DFT results

| Compound | System | Theory | Remark | Result |
|---|---|---|---|---|
| a-InGaZnO$_4$ at a low density of 5.24 g/cm³ | O atom (bonded to 2 In, 1 Ga and 1 Zn; 3.87 Å from the defect) at interstitial H (charge +1; as a hydroxyl; nearest metals Zn at 2.4 Å, In at 2.5 Å, In at 2.7 Å, In at 2.7 Å and Zn at 3.6 Å) | LAK on r²SCAN geometries | such values missed their lab check; a learned potential made the glass | quadrupole coupling C_Q of ¹⁷O 4.68 MHz |
| amorphous Ga$_2$O$_3$ (a-Ga$_2$O$_3$) | O atom (bonded to 3 Ga at 1.85 to 2.00 Å) (the lower in coupling of 2 such), no defects, quench #3 | r²SCAN with semicore states | such values missed their lab check; a learned potential made the glass | quadrupole coupling C_Q of ¹⁷O 5.65 MHz |
| amorphous In-Ga-Zn oxide (In:Ga:Zn = 10:1:1) | O atom (bonded to 2 In, 1 Ga and 1 Zn; 3.35 Å from the defect) at interstitial H (charge -1; as a hydroxyl; nearest metals In at 2.5 Å, In at 2.8 Å, In at 2.8 Å, Ga at 2.8 Å and Zn at 2.9 Å) | HSE06 on r²SCAN geometries | such values missed their lab check; a learned potential made the glass; it may ionize in a larger cell; metals trap two of the electrons, and in HSE06 such forms are almost never as stable as charge +1; includes a lasting rearrangement of the glass | quadrupole coupling C_Q of ¹⁷O 2.13 MHz |
| amorphous In-Ga-Zn oxide (In:Ga:Zn = 3:1:2) | O atom (bonded to 2 In, 1 Ga and 1 Zn at 1.98 to 2.26 Å), defect-free, quenched sample 6 | r2SCAN | such values missed their lab check; a learned potential made the glass; the sign means little, as η is near 1 | quadrupole coupling C_Q of ¹⁷O -1.05 MHz; field-gradient asymmetry η 0.92 |
| amorphous In-Zn oxide (In:Zn = 1:3) | O atom (bonded to 2 In and 2 Zn at 2.05 to 2.18 Å), defect-free, quenched sample 1 | r²SCAN with semicore states | such values missed their lab check; a learned potential made the glass | quadrupole coupling C_Q of ¹⁷O -1.90 MHz |
| amorphous In-Ga oxide (In:Ga = 1:1) | O atom (bonded to 1 In and 2 Ga; to 1 In and 3 Ga without the defect; 2.58 Å from the defect) at an O vacancy holding two H (charge +2; as one H on metal and a hydroxyl; the missing O was bonded to 1 In and 2 Ga; nearest metals Ga at 1.8 Å, Ga at 1.9 Å, In at 2.4 Å, Ga at 3.4 Å and In at 3.8 Å) | r2SCAN | such values missed their lab check; a learned potential made the glass | quadrupole coupling C_Q of ¹⁷O 3.88 MHz; field-gradient asymmetry η 0.84 |
| amorphous 3:1:1 indium-gallium-zinc oxide | O atom (bonded to 3 In and 1 Ga; 1.86 Å from the defect) at an O vacancy (charge +2; the missing O was bonded to 2 In and 1 Ga; nearest metals Ga at 1.9 Å, In at 2.2 Å, In at 2.2 Å, In at 3.4 Å and In at 3.8 Å) | HSE06 on r²SCAN geometries | such values missed their lab check; a learned potential made the glass; includes a lasting rearrangement of the glass | quadrupole coupling C_Q of ¹⁷O 3.36 MHz |
| amorphous 2:2:1 indium-gallium-zinc oxide | O atom (bonded to 1 In, 1 Ga and 2 Zn; 3.51 Å from the defect) at interstitial H (charge +1; as a hydroxyl; nearest metals Ga at 2.3 Å, Ga at 2.3 Å, Zn at 2.4 Å, Zn at 2.5 Å and In at 2.6 Å) | LAK on r²SCAN geometries | such values missed their lab check; a learned potential made the glass; includes a lasting rearrangement of the glass | quadrupole coupling C_Q of ¹⁷O 2.31 MHz |
| amorphous 1:3:2 indium-gallium-zinc oxide | O atom (bonded to 3 Ga; 2.59 Å from the defect) at an O vacancy holding two H (charge +2; as one H on metal and a hydroxyl; the missing O was bonded to 2 Ga and 1 Zn; nearest metals Ga at 1.9 Å, Ga at 2.0 Å, Zn at 2.9 Å, Ga at 3.3 Å and Ga at 3.3 Å) | HSE06 on r²SCAN geometries | such values missed their lab check; a learned potential made the glass | quadrupole coupling C_Q of ¹⁷O 5.21 MHz |
| amorphous In$_2$O$_3$ (a-In$_2$O$_3$) | O atom (bonded to 4 In; 2.66 Å from the defect) at interstitial H (charge -1; as H on metal; nearest metals In at 1.9 Å, In at 2.0 Å, In at 2.9 Å, In at 3.0 Å and In at 3.2 Å) | HSE06 on r²SCAN geometries | such values missed their lab check; a learned potential made the glass; usually not the lowest form at this charge; the sign means little, as η is near 1 | quadrupole coupling C_Q of ¹⁷O 1.97 MHz |
| amorphous In-Zn oxide (In:Zn = 1:2) | O atom (bonded to 1 In and 3 Zn; 3.88 Å from the defect) at an O vacancy holding one H (charge +1; as H on metal; the missing O was bonded to 4 In; nearest metals In at 1.9 Å, In at 2.2 Å, In at 2.5 Å, Zn at 2.9 Å and In at 2.9 Å) | LAK on r²SCAN geometries | such values missed their lab check; a learned potential made the glass | quadrupole coupling C_Q of ¹⁷O 3.06 MHz |